ordered Ge0.75Si0.25O2 [P2, monoclinic], [001], [010] shear strain component = +4.5% by HSE06@PBE => calculated bandgap energy 3.88 eV
WN [P6_3mc, hexagonal], [0001], [1-100] shear strain component = +1.5% by PET-OMAD-S (machine-learned potential) => E_strained − E_unstrained 0.580 meV per atom, shear stress τ 1.251 GPa
Pb2ZrSnO6 [P4/mmm, tetragonal] by PBEsol => enthalpy of formation -2.00 eV per atom
AlB5N3Sb3 [C2, monoclinic] by HSE06@PBE => calculated bandgap energy 1.01 eV
ordered Mg0.5Zn0.5Te [P3m1, trigonal] by PBEsol => calculated bandgap energy 1.36 eV
LiZnPO4 [I-4], +2% uniaxial strain along [001], other dimensions held by PBE => hole eff. mass (directional harmonic avg.) 2.857 mₑ
NaInClBr [Amm2, orthorhombic] by rev-vdW-DF2 => average electron effective mass 0.41 mₑ
PbHfSi3O9 [P-6c2, hexagonal] by BLYP => hole eff. mass (directional harmonic avg.) 1.262 mₑ
Ta2S5 [Cmmm], at 3 GPa by r2SCAN => density of electronic states g(E) within roughly 0.2 eV on either side of the Fermi level 0.469 states/eV per atom
face-centered cubic Y by PBEsol => density of electronic states g(E) within roughly 0.2 eV on either side of the Fermi level 1.461 states/eV per atom, mean carrier speed at the Fermi energy 3.690 10⁵ m/s, G_H 25.20 GPa, Young's modulus (Voigt–Reuss–Hill average) 62.96 GPa, C11 62.28 GPa, C12 31.65 GPa [measured: Y (P63/mmc): shear modulus 25.6 GPa (298 K); Y (hexagonal, P63/mmc): Young's modulus 63.5 GPa]
Mo2CoNi [P4/mmm, tetragonal] by PET-OMat-S (machine-learned potential) => softest optical mode frequency at q = 0 (negative if unstable) 122.3 cm⁻¹
In4Cl3Br [P4/mmm] by PBEsol => average volume per atom 26.7 Å3/atom
WVC2 [Pmm2], +3.6% shear strain between [001] and [100] by optB86b-vdW => density of electronic states g(E) within roughly 0.2 eV on either side of the Fermi level 0.750 states/eV per atom, mean carrier speed at the Fermi energy 2.916 10⁵ m/s, E_strained − E_unstrained 7.115 meV per atom, shear stress τ 6.433 GPa
CuPt-ordered InGaP2 [R3m], +2% biaxial strain in the (0001) plane by GFN1-xTB (tight binding) => E_strained − E_unstrained 7.905 meV per atom, mean in-plane stress (negative in compression) 2.558 GPa
ordered Sc0.5Ga0.5N [R-3m, rhombohedral] by LDA => average volume per atom 10.1 Å3/atom
NbTi3O8 [Pmm2], -1.2% biaxial strain in the (010) plane by MACE-MPA-0 (machine-learned potential) => average volume per atom 17.9 Å3/atom